Relaxed structures from a DFT study of N on Ge's site next to interstitial O in Ge (Fd-3m); at the measured lattice

They can include metastable forms, forms that only their symmetry keeps from distorting, and reference structures, such as a clean host or a free molecule. Many lattices were held, and may come from another functional. Learned potentials proposed many of the starting structures, and made any amorphous part.

A supercell with the defect (63 Ge, 1 N and 1 O atoms, net moment 1 μB), relaxed in r2SCAN:
65
Lattice="-11.3141 0.0001 0 -0.0001 11.3155 0 0 0 -11.3156" pbc="T T T"
Ge -2.307 3.546 -10.687
Ge -10.64 0.718 -10.605
Ge -4.563 1.246 -10.611
Ge -7.808 3.564 -10.612
Ge -10.647 6.351 -10.622
Ge -4.973 6.405 -10.564
Ge -7.793 9.209 -10.59
Ge -2.129 9.237 -10.645
Ge -0.788 2.147 -9.247
Ge -6.341 2.212 -9.204
Ge -9.217 4.973 -9.195
Ge -3.557 4.994 -9.161
Ge -6.369 7.828 -9.164
Ge -0.734 7.799 -9.224
Ge -9.201 10.643 -9.192
Ge -3.454 10.757 -9.245
Ge -7.746 0.731 -7.801
Ge -10.634 3.547 -7.802
Ge -7.778 6.369 -7.774
Ge -2.106 6.383 -7.769
Ge -10.613 9.192 -7.809
Ge -4.927 9.284 -7.817
Ge -2.095 0.74 -7.728
Ge -4.956 3.57 -7.737
Ge -9.161 2.146 -6.365
Ge -0.711 4.952 -6.356
Ge -9.21 7.774 -6.387
Ge -3.529 7.805 -6.372
Ge -6.353 10.64 -6.361
Ge -0.704 10.596 -6.379
Ge -3.542 2.14 -6.329
Ge -6.383 4.942 -6.335
Ge -10.621 0.701 -4.999
Ge -7.775 9.176 -4.994
Ge -4.94 0.703 -4.91
Ge -7.712 3.506 -4.858
Ge -2.11 3.537 -4.919
Ge -10.586 6.341 -4.949
Ge -4.93 6.295 -4.94
Ge -2.103 9.19 -4.94
Ge -6.386 7.699 -3.608
Ge -9.237 10.586 -3.62
Ge -0.72 2.085 -3.533
Ge -9.19 4.922 -3.513
Ge -0.692 7.764 -3.545
Ge -3.528 10.593 -3.518
Ge -6.254 2.094 -3.375
Ge -3.515 4.887 -3.433
Ge -7.892 0.694 -2.202
Ge -4.967 9.081 -2.227
Ge -2.169 0.723 -2.083
Ge -10.632 3.513 -2.125
Ge -7.761 6.327 -2.118
Ge -2.116 6.388 -2.109
Ge -10.593 9.177 -2.144
Ge -4.761 3.422 -1.782
Ge -6.519 10.45 -0.977
O -5.258 0.37 -0.651
Ge -9.213 2.118 -0.703
Ge -6.329 4.95 -0.662
Ge -0.752 4.921 -0.722
Ge -9.183 7.762 -0.708
Ge -3.559 7.788 -0.7
Ge -0.694 10.624 -0.743
N -3.631 2.555 -0.379

A supercell with the defect (63 Ge, 1 N and 1 O atoms, net moment 1 μB), relaxed in HSE06:
65
Lattice="-11.3141 0.0001 0 -0.0001 11.3155 0 0 0 -11.3156" pbc="T T T"
Ge -2.325 3.54 -10.689
Ge -10.638 0.717 -10.61
Ge -4.571 1.257 -10.608
Ge -7.807 3.562 -10.605
Ge -10.654 6.348 -10.618
Ge -4.971 6.407 -10.563
Ge -7.794 9.205 -10.6
Ge -2.13 9.236 -10.64
Ge -0.791 2.144 -9.253
Ge -6.343 2.21 -9.194
Ge -9.217 4.973 -9.193
Ge -3.556 4.996 -9.16
Ge -6.368 7.833 -9.168
Ge -0.731 7.801 -9.219
Ge -9.198 10.641 -9.2
Ge -3.453 10.766 -9.248
Ge -7.747 0.726 -7.802
Ge -10.634 3.543 -7.802
Ge -7.776 6.371 -7.776
Ge -2.106 6.382 -7.77
Ge -10.607 9.194 -7.807
Ge -4.925 9.287 -7.82
Ge -2.091 0.738 -7.726
Ge -4.953 3.57 -7.734
Ge -9.155 2.143 -6.368
Ge -0.71 4.951 -6.357
Ge -9.204 7.776 -6.385
Ge -3.534 7.799 -6.376
Ge -6.353 10.639 -6.362
Ge -0.698 10.597 -6.379
Ge -3.538 2.138 -6.33
Ge -6.381 4.945 -6.339
Ge -10.613 0.705 -5.003
Ge -10.591 6.347 -4.951
Ge -7.773 9.178 -4.99
Ge -2.106 9.188 -4.951
Ge -4.943 0.708 -4.911
Ge -7.709 3.508 -4.86
Ge -2.111 3.535 -4.918
Ge -4.932 6.292 -4.937
Ge -6.384 7.701 -3.606
Ge -9.235 10.589 -3.618
Ge -0.706 2.09 -3.541
Ge -9.192 4.925 -3.52
Ge -0.697 7.768 -3.547
Ge -3.533 10.586 -3.533
Ge -6.25 2.101 -3.37
Ge -3.519 4.881 -3.43
Ge -7.888 0.698 -2.202
Ge -4.963 9.08 -2.226
Ge -2.144 0.697 -2.115
Ge -10.629 3.518 -2.122
Ge -7.765 6.327 -2.12
Ge -2.116 6.385 -2.113
Ge -10.592 9.175 -2.145
Ge -4.76 3.425 -1.763
Ge -6.514 10.453 -0.979
Ge -9.208 2.121 -0.703
Ge -0.759 4.916 -0.719
Ge -6.336 4.954 -0.658
Ge -9.189 7.756 -0.709
Ge -3.553 7.786 -0.701
Ge -0.69 10.613 -0.742
O -5.262 0.352 -0.618
N -3.674 2.585 -0.349

A supercell with the defect (63 Ge, 1 N and 1 O atoms, net moment 1 μB), relaxed in PBEsol:
65
Lattice="-11.3141 0.0001 0 -0.0001 11.3155 0 0 0 -11.3156" pbc="T T T"
Ge -2.212 3.459 -10.722
Ge -10.609 0.715 -10.581
Ge -4.501 1.169 -10.643
Ge -7.783 3.56 -10.632
Ge -10.632 6.359 -10.613
Ge -4.956 6.379 -10.581
Ge -7.794 9.192 -10.584
Ge -2.124 9.214 -10.629
Ge -0.741 2.135 -9.217
Ge -6.292 2.213 -9.239
Ge -3.536 4.931 -9.219
Ge -9.201 4.958 -9.204
Ge -6.357 7.802 -9.178
Ge -0.723 7.789 -9.208
Ge -9.186 10.628 -9.178
Ge -3.451 10.711 -9.221
Ge -7.733 0.73 -7.805
Ge -10.624 3.555 -7.784
Ge -7.783 6.367 -7.784
Ge -2.119 6.363 -7.784
Ge -10.622 9.2 -7.787
Ge -4.94 9.259 -7.806
Ge -2.096 0.736 -7.725
Ge -4.939 3.562 -7.744
Ge -9.169 2.151 -6.358
Ge -6.384 4.94 -6.36
Ge -0.707 4.965 -6.359
Ge -9.211 7.777 -6.385
Ge -3.522 7.82 -6.36
Ge -6.356 10.632 -6.363
Ge -3.537 2.136 -6.326
Ge -0.72 10.6 -6.35
Ge -10.669 0.725 -4.954
Ge -4.945 6.307 -4.965
Ge -7.797 9.192 -4.987
Ge -4.96 0.71 -4.918
Ge -7.738 3.529 -4.876
Ge -2.118 3.556 -4.924
Ge -10.612 6.374 -4.94
Ge -2.143 9.248 -4.877
Ge -6.398 7.705 -3.623
Ge -9.266 10.595 -3.606
Ge -0.775 2.126 -3.465
Ge -3.542 4.903 -3.464
Ge -9.194 4.953 -3.527
Ge -0.717 7.794 -3.528
Ge -6.29 2.113 -3.427
Ge -3.56 10.691 -3.427
Ge -7.897 0.705 -2.21
Ge -4.977 9.076 -2.229
Ge -10.617 3.543 -2.119
Ge -7.765 6.337 -2.115
Ge -2.13 6.377 -2.115
Ge -10.651 9.226 -2.114
Ge -2.309 0.91 -1.875
Ge -4.759 3.37 -1.875
Ge -6.549 10.429 -0.987
O -5.236 0.315 -0.684
Ge -9.208 2.124 -0.704
Ge -6.294 4.928 -0.696
Ge -0.732 4.942 -0.718
Ge -9.202 7.788 -0.712
Ge -3.556 7.787 -0.705
Ge -0.749 10.694 -0.695
N -3.383 2.295 -0.589

A supercell with the defect (63 Ge, 1 N and 1 O atoms, net moment 1 μB), relaxed in RPBE:
65
Lattice="-11.3141 0.0001 0 -0.0001 11.3155 0 0 0 -11.3156" pbc="T T T"
Ge -2.202 3.468 -10.709
Ge -10.607 0.715 -10.582
Ge -4.504 1.166 -10.635
Ge -7.773 3.55 -10.633
Ge -10.625 6.357 -10.615
Ge -4.953 6.376 -10.581
Ge -7.791 9.194 -10.574
Ge -2.113 9.205 -10.634
Ge -0.737 2.136 -9.213
Ge -6.285 2.211 -9.225
Ge -9.196 4.95 -9.209
Ge -3.533 4.933 -9.211
Ge -6.354 7.798 -9.175
Ge -0.715 7.785 -9.206
Ge -9.185 10.631 -9.174
Ge -3.461 10.691 -9.235
Ge -7.728 0.733 -7.803
Ge -10.619 3.553 -7.782
Ge -7.785 6.364 -7.787
Ge -2.118 6.367 -7.78
Ge -10.62 9.202 -7.785
Ge -4.938 9.257 -7.805
Ge -2.109 0.731 -7.741
Ge -4.938 3.569 -7.732
Ge -9.166 2.15 -6.356
Ge -6.387 4.946 -6.354
Ge -0.707 4.963 -6.357
Ge -9.21 7.774 -6.386
Ge -3.521 7.822 -6.355
Ge -6.354 10.632 -6.361
Ge -0.731 10.6 -6.36
Ge -3.537 2.133 -6.327
Ge -10.679 0.73 -4.968
Ge -4.941 6.312 -4.963
Ge -7.794 9.189 -4.989
Ge -4.959 0.711 -4.916
Ge -7.736 3.527 -4.874
Ge -2.117 3.552 -4.924
Ge -10.61 6.373 -4.94
Ge -2.143 9.251 -4.873
Ge -6.393 7.71 -3.616
Ge -9.282 10.589 -3.625
Ge -0.771 2.123 -3.465
Ge -3.548 4.898 -3.467
Ge -9.194 4.953 -3.526
Ge -0.718 7.79 -3.527
Ge -6.295 2.113 -3.425
Ge -3.555 10.694 -3.423
Ge -7.912 0.696 -2.229
Ge -4.969 9.08 -2.219
Ge -10.612 3.539 -2.116
Ge -7.763 6.338 -2.114
Ge -2.13 6.369 -2.119
Ge -10.647 9.221 -2.115
Ge -2.299 0.91 -1.877
Ge -4.763 3.37 -1.88
Ge -6.563 10.428 -0.988
O -5.318 0.408 -0.701
Ge -9.202 2.116 -0.705
Ge -6.293 4.927 -0.7
Ge -0.728 4.941 -0.717
Ge -9.196 7.789 -0.709
Ge -3.55 7.779 -0.705
Ge -0.743 10.692 -0.7
N -3.371 2.298 -0.581
